Simulation summary

With GGA-PBEsol, we obtain for the (100) epsilon-Ag<sub>3</sub>Sn surface (7.2 Å thick layer) a work function of 4.5 eV.
Calculations on the (100) MoSi2-type FeAl<sub>2</sub> surface (#139) (7.4 Å thick layer) with r²SCAN+rVV10 (remark: doubtful) yield a work function of 4.2 eV.
Calculations on the (100) WMoN surface (#119) (8.5 Å thick layer) with r²SCAN yield a work function of 3.9 eV.
With GGA-PBE, we obtain for the (100) surface of TiPtSi2 (Pmn21) (4.0 Å film) a work function of 4.6 eV.
Calculations on the (111) surface of L12 NbCo3 (Pm-3m) (12.4 Å film) with vdW-DF-cx yield a work function of 4.6 eV.
With GGA-PBE, we obtain for the (110) CoAgAl<sub>2</sub> surface (#123) (4.1 Å thick layer) a work function of 4.5 eV.
With GGA-PBE, we obtain for I substituting for Se in a sheet of HfSSe (1 in 12) (remark: doubtful) a work function of 4.9 eV.
With LDA, we obtain for the (110) surface of NiCu2 (Fm-3m) (5.6 Å film) a work function of 5.2 eV.
With r²SCAN, we obtain for the (11-20) AlB2-type yttrium diboride surface (11.5 Å thick layer) a work function of 2.9 eV.
Calculations on a (010) film of ordered TiSi<sub>0.5</sub>Ge<sub>0.5</sub> (thickness: approx. 7 Å, indexing: ordered cell, substitution: Pt for outermost Ge) with GGA-PBEsol yield a work function of 4.1 eV.
With GGA-PBEsol, we obtain for a (001) film of TiRuGe (~12 Å thick, indexed on the ordered crystal's axes) a work function of 3.9 eV.
With GGA-PBEsol, we obtain for the (11-20) PtNiAl<sub>3</sub> surface (#156) (8.3 Å thick layer) a work function of 4.6 eV.